First-principles data

With PBEsol ΔSCF on r²SCAN+rVV10 geometries, we obtain for a C atom (in C4H13HfN2O; bonded to 3 H and N; C-N 1.47 Å; one of 3 alike) of the adsorbed product of the step O-Hf(C5H5)(NMe2)2* + H2O → O-Hf(NMe2)2(OH)* + CpH (earlier: HfCp(NMe2)3 binds at O-H and loses NMe2 as HNMe2) on α-cristobalite SiO2(101) slab with single (Q3) silanols at a coverage of 4.9 nm⁻² (coverage = 0.61/nm2) (remark: its lab check passed, but had no case like this; the product may have lower forms) a C 1s binding energy (referenced to the vacuum level of the adsorbate-free surface, calibrated to one measured line) of 290.96 eV.